Simulation summary

1. hexagonal BaBr2 [P-62m], (10-10) surface, 21.9 Å film: PBEsol ionization potential (IP) 6.52 eV
2. Ag3 As2 Ca3 Sb1 [P-62m], (10-10)-oriented surface, 18.7 Å thick layer: HSE06 (remark: doubtful: it includes the strain energy of another functional's geometry) surface energy γ 0.89 J m-2
3. Bi1 Mg1 Zn1, neutral magnesium on the bismuth site in a sheet, 24-atom simulation cell, with respect to the elemental phases: HSE06 (remark: doubtful: it includes the strain energy of another functional's geometry) defect formation energy 1.15 eV
4. Cu2AlGaBr8 [C2]: HSE06 (remark: doubtful: it includes the strain energy of another functional's geometry) ΔH<sub>mix</sub> relative to CuGaBr<sub>4</sub> (I-4) and CuAlBr<sub>4</sub> (I-4) 0.051 meV/atom
5. M-yttrium tantalate [C2/c], molybdenum-on-yttrium substitution, 1 out of 8: LDA (remark: doubtful: it includes the strain energy of another functional's geometry) substitution energy 7.98 eV
6. Ga6 Nb1 Ti1 [P4/mmm], lead-on-gallium substitution (next to 8 Ga and 4 Nb), 1 out of 24: r2SCAN lattice parameter a 3.809 Å, c-axis length 8.789 Å, mean dopant–neighbour distance over the 12 closest atoms 2.926 Å, ΔV/V (per-atom volumes) 2.502 %
7. C2 Se1 Sn1 Ti4 [P-6m2], (11-20)-oriented surface, 6.4 Å thick layer: HSE06 work function Φ 3.73 eV
8. Ir5 Ta1 W4 [P4/mmm]: PBEsol incompressibility 350 GPa